First-principles data

Sr16MnCr7W8O48 (space group I4/m) by r2SCAN+U => atomic volume 12.2 Å^3/atom
RbIn31 (space group I4/mmm) by PBEsol => atomic volume 26.2 Å^3/atom
In2AlN3 (space group Cmc21) by r2SCAN => shear modulus of elasticity 77 GPa, Young's modulus of elasticity 200 GPa
PbHf$_7$O$_{16}$ (space group P1), (111) facet by r2SCAN (remark: may be polar) => γ$_{surf}$ 1.41 J m-2
ZrTa$_2$O$_7$ (space group C2/c), H interstitial by r2SCAN, against HSE06's band edges => donor energy level below the bottom of the conduction band 0.51 eV, acceptor ionization energy 4.34 eV, deepest defect level measured from the nearest band edge 0.51 eV, formation energy of H_i⁺ at the VBM relative to H$_2$ gas -2.49 eV
LiZn$_2$BS$_4$ (space group Pmc2$_1$) by a calculation of effective masses (r2SCAN on HSE06's structure, without spin-orbit coupling) => energy separation between the highest and second-highest valence bands at the VBM k-point 0.04 eV
ZnIn$_2$GeN$_4$ (space group I$\bar{4}$) by r2SCAN+rVV10 => crystal density 6.66 g/cm3, formation energy with respect to competing phases 33 meV/atom, E$_{coh}$ per atom 4.02 eV atom⁻¹
Ir$_8$Ge$_7$B (space group Pm) by r2SCAN (remark: the magnetic order is undecided) => maximum magnetic moment on an individual atom 0.17 Bohr magnetons, magnetic polarization J 0.00 T, abs((N_↑ − N_↓)/(N_↑ + N_↓)) at E$_F$ 0.00 %, lowest energy among non-FM spin configurations, referenced to FM -2 meV per magnetic atom
Mg$_6$Cd$_6$Sn$_{12}$P$_{23}$H (space group P1) by HSEsol => atomic volume 24.4 Å^3/atom
Ca$_3$ReN$_3$ (space group P6$_3$/m) by r2SCAN (remark: the magnetic order is undecided) => maximum magnetic moment on an individual atom 0.39 Bohr magnetons, magnetic polarization J 0.19 T, abs((N_↑ − N_↓)/(N_↑ + N_↓)) at E$_F$ 94 %
Sc$_2$GeSe (space group Cmcm) by r2SCAN => net spin moment 0.00 Bohr magnetons per atom
La$_{12}$IrIn$_4$ (space group Im$\bar{3}$m), (111) facet by r2SCAN => workfunction 3.09 eV